* Sr2CdPBi [P2_1/m]: DFT (PBEsol) minimum optical phonon frequency ω_min at the Γ point (imaginary modes negative) 28.35 cm⁻¹
* Li2RuO3 [Immm]: MACE-MPA-0 (machine-learned potential) minimum optical phonon frequency ω_min at the Γ point (imaginary modes negative) 172.1 cm⁻¹
* In3B2P5 [P4/mmm]: PET-OMat-S (machine-learned potential) minimum optical phonon frequency ω_min at the Γ point (imaginary modes negative) -93.67 cm⁻¹
* SrMg4Ge3 [P4/mmm]: SevenNet-0 (machine-learned potential) minimum optical phonon frequency ω_min at the Γ point (imaginary modes negative) 55.69 cm⁻¹
* La2Se2HF [P-6m2]: DFT-LDA minimum optical phonon frequency ω_min at the Γ point (imaginary modes negative) 91.44 cm⁻¹
* Pt3Tl2SeS [R3m]: DFT (PBEsol) minimum optical phonon frequency ω_min at the Γ point (imaginary modes negative) 42.43 cm⁻¹
* CuMgAlSe3 [Cm]: SG4 minimum optical phonon frequency ω_min at the Γ point (imaginary modes negative) 48.99 cm⁻¹
* SrCaCo2In8 [Pmm2]: PET-OMat-S (machine-learned potential) minimum optical phonon frequency ω_min at the Γ point (imaginary modes negative) 46.53 cm⁻¹
* Sr2LuIn3O8 [R-3m]: MACE-MPA-0 (machine-learned potential) minimum optical phonon frequency ω_min at the Γ point (imaginary modes negative) 83.73 cm⁻¹
* C30H32N2O2 [P-1], at 1 GPa: HSE06+D3(BJ) minimum optical phonon frequency ω_min at the Γ point (imaginary modes negative) 47.59 cm⁻¹
* Ir2CoPdSi2 [P3m1]: PET-OMat-S (machine-learned potential) minimum optical phonon frequency ω_min at the Γ point (imaginary modes negative) 61.04 cm⁻¹
* C6H13ClN2 [Cmc2_1]: HSE06+D3(BJ) minimum optical phonon frequency ω_min at the Γ point (imaginary modes negative) -58.34 cm⁻¹